Computed values

MoSeS (space group P-3m1), Se on Mo's site by r2SCAN+rVV10 with HSE06 band edges (remark: further charges may be stable) -> (0/-) CTL above the VBM 0.65 eV, (0/-) CTL below the CBM 0.62 eV, (-/2-) CTL above the VBM 1.19 eV, (-/2-) CTL below the CBM 0.07 eV
YPd5Al2 (space group I4/mmm), (101) surface, ending in half a plane of Pd over Pd and Al by DFT (r2SCAN) -> tensile surface stress τ averaged over in-plane directions 1.4 N/m
beta-Y2Si2O7 (space group C2/m), O vacancy, site 2c at 0 0 0.5, in the growth that favours it most by r2SCAN with HSE06 band edges (remark: further charges may be stable) -> formation energy with the Fermi level at midgap -0.22 eV
orthorhombic CoSbS3 (space group Pnma), Co_i, defect formation energy minimized over growth conditions by r2SCAN with HSE06 band edges (remark: further charges may be stable) -> charge-state +3 formation energy (EF at the VB maximum) 0.86 eV, charge-state +2 formation energy (EF at the VB maximum) 0.47 eV, charge-state +1 formation energy (EF at the VB maximum) 0.80 eV
orthorhombic Ba2Pd5In4 (space group Fmmm), (111) face, terminated by a half-occupied layer of Pd, with Ba beneath by DFT (r2SCAN) -> vacuum work function 2.87 eV
orthorhombic Sr3BCNCl2 (space group Pnma), (101) face, terminated by a half-occupied layer of Sr, with C, a half-occupied layer of Sr and Cl beneath, from the bulk band edges by DFT (r2SCAN) -> electron affinity 0.86 eV
MnIr0.5Rh0.5 (space group Pm-3m), statistically disordered mixed crystal by DFT (r2SCAN) -> enthalpy of mixing 44.8 meV atom⁻¹, regular-solution coefficient of the mixing energy 0.359 eV per shared site, net spin magnetization 0.00 Bohr magnetons per atom, ρ_calc 12.06 g cm⁻³, departure of the cell volume from Vegard's law (positive if larger) 0.7 %
X2 phase Y2SiO5, N_O, Wyckoff position 8f (0.09, 0.5, 0.14), at the chemical potential limit most favorable to the defect by r2SCAN with HSE06 band edges -> charge-state +3 formation energy (EF at the VB maximum) -1.76 eV, charge-state +2 formation energy (EF at the VB maximum) -1.13 eV, charge-state 0 formation energy (EF at the VB maximum) 2.23 eV, charge-state -1 formation energy (EF at the VB maximum) 4.85 eV
Sc3MgRh2 (space group P4/mmm), (100) surface, ending in half a plane of Sc over MgRh2 by DFT (r2SCAN) -> tensile surface stress τ averaged over in-plane directions 1.4 N/m
defect chalcopyrite ZnAl2Se4, Se_Al, Wyckoff site 2b, x = 0, y = 0, z = 0.5, growth conditions minimizing the defect formation energy by r2SCAN with HSE06 band edges (remark: further charges may be stable) -> charge-state +1 formation energy (EF at the VB maximum) 0.62 eV, charge-state 0 formation energy (EF at the VB maximum) 1.77 eV, charge-state -1 formation energy (EF at the VB maximum) 3.54 eV, charge-state -2 formation energy (EF at the VB maximum) 6.23 eV, charge-state -3 formation energy (EF at the VB maximum) 9.09 eV
triclinic C7H7N2O8Pr (space group P-1) by r2SCAN+rVV10 (remark: 4f levels left out) -> E_hull 147 meV atom⁻¹, ρ_calc 2.55 g cm⁻³
monoclinic CaMg(AsO4)F (space group C2/c), Gd_Ca by r2SCAN with HSE06 band edges -> unpaired electron count excluding 4f shells at charge +1 0.00, unpaired electron count excluding 4f shells at charge 0 1, unpaired electron count excluding 4f shells at charge -1 0.00
Ba3PtS2 (space group Immm), (010) surface, ending in Ba3PtS2 over Ba3PtS2, from the bulk band edges by r2SCAN+rVV10 -> electron affinity 2.13 eV
tetragonal SrCaSe2 (space group P4/nmm) by r2SCAN+rVV10 with HSE06 band edges -> p-type pinning energy E_pin(p) − E_VBM -0.52 eV, n-type pinning energy below the conduction band minimum -1.32 eV
6H-BaRuO3 (space group P6_3/mmc), (10-11) face, BaO-terminated, with Ba2O6 beneath by DFT (r2SCAN) -> vacuum work function 3.03 eV
monoclinic PdSe2 (space group P2_1/c), V_Pd by r2SCAN+rVV10 with HSE06 band edges (remark: further charges may be stable) -> no. of unpaired e⁻ (charge -1) 1, no. of unpaired e⁻ (charge -2) 0.00
InGaO3 (space group R-3), (01-12) surface, ending in O over O and In, from the bulk band edges by hybrid DFT (HSE06) -> ionization potential 7.43 eV
monoclinic Mg13Co (space group C2/m), (110) face, Mg-terminated, with Mg, Mg and 2 Mg beneath by DFT (r2SCAN) -> vacuum work function 3.74 eV
monoclinic CaV2O6 (space group C2/m), H_i by r2SCAN with HSE06 band edges -> (+/0) CTL above the VBM 2.98 eV, (+/0) CTL below the CBM 1.53 eV
cubic Cu3WO6 (space group Pa-3) by DFT (r2SCAN) -> cohesion energy calculated with SO coupling 4.98 eV/atom
orthorhombic Pr3NS3 (space group Pnma) by DFT (r2SCAN) (remark: 4f levels left out) -> theoretical minimum vertical gap between the valence and conduction bands 1.49 eV
triclinic C7H7LaN2O8 (space group P-1) by r2SCAN+rVV10 -> formation energy -1.02 eV/atom
tetragonal Nb5GaSn2 (space group I4/mcm), Si as a dilute alloying solute by DFT (r2SCAN) (remark: it replaces Ga) -> E_sol at the solubility limit -0.02 eV, misfit volume ΔV -2.3 Å³ per solute atom
rhombohedral Li8TaNb7O24 (space group R3), Mn_Li, 3a position with (x, y, z) = (0, 0, 0.5) by r2SCAN with HSE06 band edges (remark: further charges may be stable) -> emission bandwidth at 300 K for hole capture by a center of charge +2 0.71 eV
monoclinic Ac3Si2S8I (space group C2/c), I_S, at (0.07, 0.15, 0.54), Wyckoff 8f by hybrid DFT (HSE06) -> (+/-) CTL above the VBM 2.54 eV, (+/-) CTL below the CBM 1.47 eV
BaAg2SnSe4 (space group I222), (010) surface, ending in 2 Se over BaAg2Sn, from the bulk band edges by r2SCAN+rVV10 -> electron affinity 4.38 eV
tetragonal AuAlSe2 (space group P4_2/m), (101) face, Se-terminated, with AlSe beneath, from the bulk band edges by hybrid DFT (HSE06) -> electron affinity 3.31 eV
orthorhombic RbLiHfS3 (space group Cmcm), V_Rb by DD-RSH-CAM (remark: further charges may be stable) -> (0/-) CTL above the VBM 0.39 eV, (0/-) CTL below the CBM 2.74 eV
tetragonal SrAgSeF (space group P4/nmm), (101) face, Se-terminated, with AgF beneath, from the bulk band edges by hybrid DFT (HSE06) -> electron affinity 3.74 eV
yavapaiite-type BaGe(PO4)2, C_O, crystallographic position 8j, x/a = 0.02, y/b = 0.25, z/c = 0.32 by hybrid DFT (HSE06) (remark: further charges may be stable) -> (4+/2+) CTL above the VBM 1.34 eV, (4+/2+) CTL below the CBM 5.20 eV, (2+/0) CTL above the VBM 2.97 eV, (2+/0) CTL below the CBM 3.57 eV, (0/-) CTL above the VBM 3.57 eV, (0/-) CTL below the CBM 2.97 eV
orthorhombic Ba2ZnSb2 (space group Ibam), Zn_Sb, defect formation energy minimized over growth conditions by r2SCAN+rVV10 with HSE06 band edges -> formation energy with the Fermi level at midgap 1.76 eV
orthorhombic Fe7Co (space group Immm), (013) face, terminated by a half-occupied layer of Fe, with Fe, Fe, Fe and Co beneath by DFT (r2SCAN) -> magnetization integrated within the sphere around each topmost Fe atom 3.15 μB, magnetization integrated within the sphere around each topmost Co atom 1.94 μB